Computed values

At the rev-vdW-DF2 level, a ferromagnetic Ni(111) slab with one Si-for-Ni substitution 4.0 Å below the surface (remark: this method missed its lab check on pure metals) shows a substitution energy (Si taken from solid Si, Ni returned to ferromagnetic solid Ni) of -1.55 eV.